DFT results

[HISS + one-dimensional multiphonon theory with HSE06 coupling] hexagonal gallium nitride, nitrogen–gallium divacancy, net spin 1 μB at charge +1 and 0 μB at charge 0 (remark: other routes probably dominate; depends on where the coupling is taken; such values missed their lab check badly, and real capture can be far faster): electron capture cross-section σn at 300 K via direct multiphonon emission, defect charge q = +1 before capture = 2.7e-23 cm²
[HSE06 + one-dimensional multiphonon theory] α-alumina, phosphorus substitutional on oxygen, net spin 0 μB at charge +3 and 1 μB at charge +2, in a metastable form at charge +3 (remark: it has rearranged away from the named sites; one charge is never the lowest (negative U); other routes probably dominate; depends on where the coupling is taken; such values missed their lab check badly, and real capture can be far faster): electron capture cross-section σn at 300 K via direct multiphonon emission, defect charge q = +3 before capture = 4.5e-21 cm², electron capture cross-section σn at 150 K via direct multiphonon emission, defect charge q = +3 before capture = 3.9e-21 cm², electron capture cross-section σn at 450 K via direct multiphonon emission, defect charge q = +3 before capture = 1.1e-20 cm², direct multiphonon electron capture coefficient at 300 K for the defect in charge state +3 = 8.4e-14 cm³/s, activation energy of the electron capture cross-section near 300 K, charge state +3 = 0.04 eV